Crystal; System; Method; Remark; Initial-state O 1s core-level binding energy shift relative to the O average in the defect-free film [eV]; O 1s BE shift (initial state only, same atom, defective minus pristine) [eV]
amorphous InGaZnO4 (a-InGaZnO4); "O atom (bonded to 1 In, 2 Ga and 1 Zn; 3.41 Å from the defect) at an O vacancy (charge +2; the missing O was bonded to 1 In, 1 Ga and 2 Zn; nearest metals Zn at 1.9 Å, Ga at 2.1 Å, Zn at 2.5 Å, In at 3.0 Å and Ga at 3.1 Å)"; r2SCAN meta-GGA; "not checked against measurements; a learned potential made the glass; without the cell's charged background, about 0.2 eV higher per unit of positive charge; with the core hole its sign may differ"; 0.95; 0.50
amorphous oxide with a metal composition of In:Ga:Zn = 2:1:1; "O atom (bonded to 1 In, 1 Ga and 2 Zn; 3.73 Å from the defect) at interstitial H (charge -1; as a hydroxyl; nearest metals Ga at 2.4 Å, In at 2.7 Å, In at 2.9 Å, Zn at 2.9 Å and In at 3.1 Å)"; r2SCAN meta-GGA; "not checked against measurements; a learned potential made the glass; the structure isn't a minimum in HSE06; it may ionize in a larger cell; metals trap two of the electrons, and in HSE06 such forms are almost never as stable as charge +1; includes a lasting rearrangement of the glass; without the cell's charged background, about 0.2 eV higher per unit of positive charge; with the core hole its sign may differ"; 0.43; -0.01
amorphous In-Ga-Zn oxide (In:Ga:Zn = 2:2:1); "O atom (bonded to 3 In; 3.70 Å from the defect) at interstitial H (charge +1; as a hydroxyl; nearest metals In at 2.3 Å, In at 2.6 Å, In at 2.7 Å, In at 2.7 Å and Ga at 3.0 Å)"; r2SCAN meta-GGA; "not checked against measurements; a learned potential made the glass; includes a lasting rearrangement of the glass; without the cell's charged background, about 0.2 eV higher per unit of positive charge; with the core hole its sign may differ"; -0.39; -0.18
amorphous oxide with a metal composition of In:Ga:Zn = 5:1:6; "O atom (bonded to 2 In and 2 Zn; 3.88 Å from the defect) at an O vacancy (charge +2; the missing O was bonded to 1 In and 3 Zn; nearest metals Zn at 2.0 Å, In at 2.3 Å, Zn at 2.4 Å, Zn at 2.5 Å and In at 3.6 Å)"; r2SCAN meta-GGA; "not checked against measurements; a learned potential made the glass; without the cell's charged background, about 0.2 eV higher per unit of positive charge; with the core hole its sign may differ"; -0.06; 0.22